Calculations on the recoil ejection of SO2 from the surface of monolayer MoS2 with 11.5 O per nm² added (single-trajectory MD, 2.747 eV recoil of the whole SO2 group along the outward surface normal, 2 S-O bonds to the surface, S 3.55 Å below the highest atom, 1.40 nm² cell, 0 K, departing fragment including ligands taken along by the kicked atoms and excluding any that broke off) with r²SCAN molecular dynamics (remark: may be off, as the trajectory didn't conserve energy well) yield a kinetic energy of the departing fragment along the normal (at 377.03 fs) of 0.13 eV.